Simulation summary

We ran LDA on Ti2NiLi5 (I4/mmm, no. 139) and found that its density of states within about 0.2 eV of the Fermi energy is 0.747 states/eV per atom.
We ran PBEsol on Pb2Cd3SeTe4 (I4mm, no. 107) and found that its density of states within about 0.2 eV of the Fermi energy is 0.232 states/eV per atom.
We ran LDA on Pd2AuSn (P4/mmm, no. 123) and found that its density of states within about 0.2 eV of the Fermi energy is 0.641 states/eV per atom and its mean Fermi velocity ⟨v_F⟩ is 4.351 10⁵ m/s.
We ran HSE06 on Pt2Pb3 (P-3m1, no. 164) (constrained to the Pt2In3 lattice) and found that its density of states within about 0.2 eV of the Fermi energy is 0.321 states/eV per atom.
We ran rMGGAC on CuO (R3m) and found that its density of states within about 0.2 eV of the Fermi energy is 1.129 states/eV per atom.
When 2H-tantalum diselenide is calculated with rev-vdW-DF2, the density of states within about 0.2 eV of the Fermi energy is 0.820 states/eV per atom.
We ran OFR2 on Tl3GaAlSb5 (Imm2, no. 44) (-1.6% isotropic strain within the (010) plane) and found that its density of states within about 0.2 eV of the Fermi energy is 0.052 states/eV per atom.
We ran r2SCAN on NiAg2CuO4 (P2/m, no. 10) (+0.5% isotropic strain within the (001) plane) and found that its density of states within about 0.2 eV of the Fermi energy is 0.286 states/eV per atom, its spin polarization near the Fermi level is 6.39 %, its maximum spin magnetic moment on a single atom is 0.861 μ_B, its strain energy E_s is 0.379 meV/atom and its average in-plane stress (tensile positive) is 1.345 GPa.